Calculated properties

formula, symmetry, functional, remark, undoped conductivity over relaxation time (300 K) [×10¹⁸ per Ω m s], undoped conductivity over relaxation time (600 K) [×10¹⁸ per Ω m s], undoped conductivity over relaxation time (900 K) [×10¹⁸ per Ω m s]
LiNiH3, Pm-3m, HSE06 + spin-orbit coupling, -, 920, 920, 920
SnAlSe, R-3m, r²SCAN + spin-orbit coupling, "The undoped crystal's own electrons and holes change the coefficient by 10 μV/K or more up to 10²⁰ per cm³ at 300 K, up to 10²⁰ at 600 K and up to 10²¹ at 900 K, and the second set's often at heavier doping and lower temperature too. Those values, of which some even have their sign reversed, hang on the overlap, and on giving electrons and holes the same relaxation time. r2SCAN can close a real gap. HSE06 gives these bands no gap", 58, 63, 67